DFT results

| formula | symmetry | case | measured | theory | remark | result |
|---|---|---|---|---|---|---|
| LiAgB2C2 | #164 | - | - | PBE | - | density of states N(E) averaged over approximately E_F ± 0.2 eV 0.040 states/eV per atom |
| SrZrTe6 | - | nanosheet | - | PBEsol | - | density of states N(E) averaged over approximately E_F ± 0.2 eV 0.381 states/eV per atom |
| MnP-type NiSi | #62 | - | - | PBE | - | density of states N(E) averaged over approximately E_F ± 0.2 eV 0.257 states/eV per atom |
| antiperovskite Sc3InN | #221 | - | - | PBE | - | density of states N(E) averaged over approximately E_F ± 0.2 eV 0.495 states/eV per atom |
| RuCo4Ni2 | Cm | +1.6% biaxial strain in the (010) plane | - | LDA | - | density of states N(E) averaged over approximately E_F ± 0.2 eV 1.401 states/eV per atom; spin polarization near the Fermi level -24.31 %; highest spin moment of any atom 1.475 Bohr magnetons |
| In2B3As5 | #42 | at p = 0.5 GPa | - | LDA | - | density of states N(E) averaged over approximately E_F ± 0.2 eV 0.353 states/eV per atom |
| NaRhO2 | #166 | - | - | RPBE | doubtful | density of states N(E) averaged over approximately E_F ± 0.2 eV 0.181 states/eV per atom |
| Pd5B | #139 | - | - | WC | - | density of states N(E) averaged over approximately E_F ± 0.2 eV 0.711 states/eV per atom |
| ordered Sn0.25Ge0.75 | #160 | under uniaxial strain of -1.5% in the [11-20] direction | - | r2SCAN | - | density of states N(E) averaged over approximately E_F ± 0.2 eV 0.033 states/eV per atom; E(ε) − E(0) 2.061 meV per atom; σ (uniaxial, tension positive) -1.569 GPa |
| In3SbBi2 | #156 | - | - | LAK | doubtful | density of states N(E) averaged over approximately E_F ± 0.2 eV 0.013 states/eV per atom |
| NiFe | #12 | (100) in-plane biaxial strain of +1.5% | unstrained Fe0.5Ni0.5 (alloy, Fm-3m): ordered moment 2.6 μB (for Fe, neutron diffraction and magnetometry) | PBE | - | density of states N(E) averaged over approximately E_F ± 0.2 eV 0.863 states/eV per atom; average Fermi velocity 3.032 10⁵ m/s; spin polarization near the Fermi level -63.44 %; highest spin moment of any atom 2.667 Bohr magnetons; E(ε) − E(0) 5.470 meV per atom; half-trace of the in-plane stress tensor (compression negative) 5.155 GPa |
| ZrNi4Zn | #216 | under uniaxial strain of +1.6% in the [001] direction, other dimensions fixed | - | LDA | - | density of states N(E) averaged over approximately E_F ± 0.2 eV 0.593 states/eV per atom; E(ε) − E(0) 3.048 meV per atom; σ (uniaxial, tension positive) 4.735 GPa |